DFT results

Formula, Functional, Result
AlBr2I adsorbed on an aluminum-terminated γ-TiAl(110) slab, rev-vdW-DF2, "d(Al_ads–Ti_surf), shortest 2.67 angstrom; shortest adsorbate-surface Al-Al bond length 2.79 angstrom; d(Br_ads–Al_surf), shortest 2.54 angstrom; d(I_ads–Al_surf), shortest 2.94 angstrom; maximum Al–Br bond distance in the adsorbate 2.58 angstrom; intra-adsorbate Al–I bond length 2.69 angstrom"
Al(CH3CH(CH3)O)(CH3) adsorbed on Al-terminated Al3Ti(110), rev-vdW-DF2, "d(Al_ads–Ti_surf), shortest 2.72 angstrom; shortest adsorbate-surface Al-Al bond length 2.82 angstrom; d(O_ads–Al_surf), shortest 1.88 angstrom; intra-adsorbate Al–C bond length 1.98 angstrom; C–C bond length in the adsorbate 1.52 angstrom; intra-adsorbate Al–O bond length 1.88 angstrom"